Calculated properties

β-N4Si3, Pt_{i} center, charge +1, spin 1/2, about Ci symmetry, nucleus: Si with 4 N at 1.73 to 1.74 Å, 5.65 Å from the atom with the most spin, mean of 2 alike by DD-PBE0 on HSE06 geometries (remark: the isotropic part lacks core polarization) → isotropic ²⁹Si hyperfine coupling a -0.55 MHz, axial ²⁹Si hyperfine coupling b (A∥ = a + 2b) -0.18 MHz